## LiMgAlF6 (space group P42nm, no. 102), temperature: 300
Boltzmann equation in r2SCAN results
κ_l,avg at T = 300 K (r²SCAN): 7.1 W/m-K
worst-direction phonon thermal conductivity k_ph at 300 K (Boltzmann transport, r2SCAN): 6.82 W/m-K
κ_ph anisotropy ratio (max/min, 300 K, r2SCAN-BTE): 1.06
mean relative phonon linewidth at 300 K (BTE, r2SCAN): 2.30 %
off-diagonal fraction κ_OD/κ_L at 300 K (BTE, r2SCAN): 11.00 %

## Ba2SbF7 (space group P21/c, no. 14)
HSE06 results
calculated direct band gap: 5.81 eV